- a single Cl adatom on Al(110): transition-state theory on RPBE with r²SCAN+rVV10's prefactor (remark: the same calculation in r2SCAN+rVV10 missed its lab check on barriers) rate per path of hopping in the second easiest direction (25 °C) 230000 s⁻¹, rate per path of hopping in the second easiest direction (100 °C) 5.3e+06 s⁻¹, rate per path of hopping in the second easiest direction (250 °C) 1.9e+08 s⁻¹, rate per path of hopping in the second easiest direction (400 °C) 1.4e+09 s⁻¹
- amorphous In-Ga-Zn-O (In:Ga:Zn = 2:1:3), Zn atom (bonded to 4 O; 2.48 Å from the defect) at interstitial H (charge -1; as a hydroxyl; nearest metals Zn at 2.3 Å, Zn at 2.3 Å, Zn at 2.5 Å, Zn at 2.6 Å and Zn at 2.8 Å): HSE06 on r²SCAN geometries (remark: such values missed their lab check; a learned potential made the glass; metals trap two of the electrons, and in HSE06 such forms are almost never as stable as charge +1; includes a lasting rearrangement of the glass; the sign means little, as η is near 1) quadrupole coupling C_Q of ⁶⁷Zn 17.7 MHz
- amorphous indium zinc oxide with an atomic In:Zn ratio of 5:1, O atom (bonded to 3 In; 3.18 Å from the defect) at interstitial H (charge -1; as a hydroxyl; nearest metals In at 2.6 Å, In at 2.7 Å, In at 2.7 Å, In at 3.0 Å and In at 3.1 Å): HSE06 on r²SCAN geometries (remark: such values missed their lab check; a learned potential made the glass; it may ionize in a larger cell; metals trap two of the electrons, and in HSE06 such forms are almost never as stable as charge +1; includes a lasting rearrangement of the glass) quadrupole coupling C_Q of ¹⁷O 5.25 MHz
- tantalum(IV) carbide (space group Fm-3m, #225), Os diffusion by exchange with a vacancy, on the C sublattice, in a pair with one C vacancy: r2SCAN Bader charge of Os (in the lowest state) -1.52 e, magnetic moment of Os (in the lowest state) 0 μB, relaxation volume (in the lowest state) 14.0 Å³, shortest Os-Ta distance (in the lowest state) 2.42 Å